HSE06 predicts that ZnCdMgSe3 in No. 8 has a V/N of 26.1 Å^3/atom.